Computed values

Task: estimate the DFT-r2SCAN result for neutral antisite Nb on the K sublattice (Nb_K) in KNbO3 (space group Amm2, orthorhombic) (calculated in a cell of 30 atoms) (remark: doubtful: the moment doesn't fit the electron count, so bands are partly filled on this k-mesh).
Answer: calculated widest gap near the Fermi level 1.796 eV and calculated gap between filled and empty levels 0.000 eV

Q: What does DFT-r2SCAN give for Bi replacing Nb (Bi_Nb) in a sheet of NbS2 (1 in every 12 substituted)?
A: The density of states within about 0.4 eV of the Fermi level is 0.372 states/eV per atom.

Q: What does DFT-HSE06 give for As replacing Se (As_Se) in Fr2PdSe2 (space group Immm, orthorhombic) (1 in every 14 substituted)?
A: The substitution energy is 1.6 eV.

Task: estimate the HSE06+D3 result for BiAs2SbSe2Te4 (space group Pm, monoclinic).
Answer: mean distance from Bi to its 6 nearest neighbours 3.045 Å and mean distance from As to its 6 nearest neighbours 2.897 Å

Task: estimate the DFT-PBEsol result for RuIr3Co2 (space group P-1, triclinic) (remark: not the ground state).
Answer: net magnetic moment 0.4 μB/atom

Task: estimate the SCAN result for Ga2AlAs2Sb (space group Pm, monoclinic).
Answer: calculated widest gap near the Fermi level 0.474 eV and calculated gap between filled and empty levels 0.474 eV

Task: estimate the DFT-PBEsol result for P replacing O (P_O) (site 3 of 4) in TiVO4 (space group P-1, triclinic) (1 in every 24 substituted).
Answer: net spin moment of the cell 5 μB and largest spin moment on one atom 0.732 μB

Task: estimate the RS-DDH result for Te replacing I (Te_I) (site 2 of 4) in MoI3 (space group Pmmn, orthorhombic) (1 in every 24 substituted).
Answer: calculated widest gap near the Fermi level 1.236 eV, calculated gap between filled and empty levels 1.236 eV and net spin moment of the cell 1 μB

Task: estimate the DFT-PBEsol result for a neutral Mg vacancy (V_Mg) (site 4 of 4) in ordered Mg0.875Zn0.125O (space group P4/mmm, tetragonal) (vs. pure elements, 32 atoms/cell).
Answer: formation energy 7.7 eV

Q: What does DFT-r2SCAN give for the Al2C(10-10) surface (space group P63/mmc, hexagonal) (13.5 Å thin film)?
A: The surface energy is 1.3 J/m2.

Q: What does DFT-HSE06 give for Pb replacing In (Pb_In) (site 3 of 3) in ordered In0.75Al0.25As0.5Sb0.5 (space group Pm, monoclinic) (1 in every 12 substituted)?
A: The calculated gap between filled and empty levels is 0.000 eV.

Task: estimate the HISS result for Co replacing Pt (Co_Pt) (12-fold site) in Sc2Pt3CuSi4 (space group P-4m2, tetragonal) (1 in every 12 substituted).
Answer: density of states within about 0.4 eV of the Fermi level 0.340 states/eV per atom

Q: What does rVV10 give for Bi replacing S (Bi_S) (site 4 of 4) in TaWS4 (space group R3m, rhombohedral) (1 in every 16 substituted)?
A: The density of states within about 0.4 eV of the Fermi level is 0.302 states/eV per atom.

Q: What does DFT-PBEsol give for the (110) surface of Si (space group Ia-3) (9.3 Å film, hydrogen-capped)?
A: The ionization energy is 4.5 eV.

Q: What does DFT-PBEsol give for the Mo2Al(10-11) surface (space group P-3m1, trigonal) (6.6 Å thin film)?
A: The surface energy is 2.6 J/m2.

Task: estimate the BLYP result for a neutral Al vacancy (V_Al) in Ca2RhAl3 (space group R-3m, rhombohedral) (vs. pure elements, 24 atoms/cell) (remark: doubtful: it includes the strain energy of another functional's geometry).
Answer: formation energy 1.2 eV

Task: estimate the GAM result for the FePd3Cu(001) surface (space group Cmcm, orthorhombic) (5.8 Å thin film).
Answer: work function 4.5 eV

Q: What does HSE06+D3(BJ) give for a neutral Hf vacancy (V_Hf) (next to 2 S and 4 Se) in ordered HfS0.25SeTe0.75 (space group P1, triclinic) (vs. pure elements, 24 atoms/cell) (remark: doubtful: it includes the strain energy of another functional's geometry)?
A: The formation energy is 7.6 eV.

Q: What does DD-r²SCANH give for ordered HfSn0.5Ge0.5O4 (space group C2/m, monoclinic)?
A: The calculated widest gap near the Fermi level is 4.632 eV and the calculated gap between filled and empty levels is 4.632 eV.

Q: What does DFT-HSE06 give for the (11-20) surface of Ca2MgO3 (space group P-3m1) (4.9 Å film)?
A: The ionization energy is 4.4 eV.

Task: estimate the HSE12s result for Pt replacing Co (Pt_Co) (10-fold site) in ordered CoNiGe0.5Si1.5 (space group Pm, monoclinic) (1 in every 8 substituted).
Answer: density of states within about 0.4 eV of the Fermi level 0.172 states/eV per atom

Task: estimate the DFT-PBEsol result for Cd substituting for Ag in CoNiAgCu (space group Pmm2) (1 in 8).
Answer: density of states within about 0.4 eV of the Fermi level 1.081 states/eV per atom, spin polarisation near the Fermi level -62.12 %, net spin moment of the cell 16.31 μB and largest spin moment on one atom 1.721 μB

Task: estimate the DFT-HSE06 result for the Cs2NbCl4I2(100) surface (space group I4/mmm, tetragonal) (11.6 Å thin film).
Answer: calculated band gap 0.0 eV

Q: What does Stillinger-Weber (force field) give for Cd3Zn3TeS3Se2 (space group Cm, monoclinic)?
A: The volume is 25 Å³/atom.